Computed values

rev-vdW-DF2 predicts that *SiBr3N(CH3)2 → *SiBr2N(CH3)2 + *Br on t-MoSi2(112) (tetragonal phase, Si-terminated) has a Si-Br distance in the transition state (breaking bond) of 2.38 Å, a magnitude of the transition state's imaginary frequency (rigid slab) of 98 cm-1, a net Bader charge on the adsorbate in the transition state of -0.34 e and a zero-point correction to the forward barrier of -0.03 eV.

rev-vdW-DF2 gives the reaction SiBr3CH3* → SiBr2CH3* + Br* on Si-terminated NbSi2(10-12) (remark: the surface itself rearranges) a Si-Br distance in the transition state (breaking bond) of 2.35 Å, a magnitude of the transition state's imaginary frequency (rigid slab) of 44 cm-1, a net Bader charge on the adsorbate in the transition state of -0.10 e and a zero-point correction to the forward barrier of -0.02 eV.

rev-vdW-DF2 predicts that dissociation of adsorbed SiBr3 into SiBr2* and Br* on Si-terminated C54 TiSi2(111) has a Si-Br distance in the transition state (breaking bond) of 3.05 Å, a magnitude of the transition state's imaginary frequency (rigid slab) of 34 cm-1, a net Bader charge on the adsorbate in the transition state of -0.74 e and a zero-point correction to the forward barrier of -0.01 eV.

rev-vdW-DF2 gives Br atom transfer from adsorbed SiBr2I to the Si-terminated Mo3Si(110) surface, leaving SiBrI* a Si-Br distance in the transition state (breaking bond) of 3.25 Å, a magnitude of the transition state's imaginary frequency (rigid slab) of 74 cm-1, a net Bader charge on the adsorbate in the transition state of -0.53 e and a zero-point correction to the forward barrier of -0.01 eV.

rev-vdW-DF2 predicts that the reaction SiBr3Cl* → SiBr2Cl* + Br* on Si-terminated ZrSi2(021) (axes c < a < b) has a Si-Br distance in the transition state (breaking bond) of 2.44 Å, a magnitude of the transition state's imaginary frequency (rigid slab) of 42 cm-1, a net Bader charge on the adsorbate in the transition state of -0.38 e and a zero-point correction to the forward barrier of -0.03 eV.